[r2SCAN+rVV10] clean m-HfO₂(001), Cl atom (bonded to 2 Hf of the surface; Cl-surface Hf 2.51 to 2.79 Å) of reacted Si2Cl6 (split into Cl4Si2 (on O) and 2 × Cl (on Hf)), at a coverage of 0.95/nm² (remark: the surface is metastable, as it has a lower form; other products may be lower): height relative to the topmost heavy atom of the surface before adsorption = 0.2 angstrom
[r2SCAN+rVV10] bare h-La₂O₃(0001), F atom (in C4F3; bonded to C; F-C 1.33 Å) of reacted hexafluorobutadiene (split into 3 × F (on La) and C4F3 (on La and O)), at a coverage of 0.83/nm² (remark: other products may be lower): height relative to the topmost heavy atom of the surface before adsorption = 3.3 angstrom
[r2SCAN+rVV10] clean β-Si₃N₄(0001) surface, N atom (bonded to 2 C and Si, and to Si of the surface; N-C 1.51 to 1.52 Å, N-Si 1.93 Å, N-surface Si 1.86 Å) of intact adsorbed SiH2(NEt2)2, at a coverage of 0.67/nm² (remark: the surface is metastable, as it has a lower form; partly dissociated, with a bond stretched by over 18%; at best metastable, as a reacted form is lower): height relative to the topmost heavy atom of the surface before adsorption = 1.4 angstrom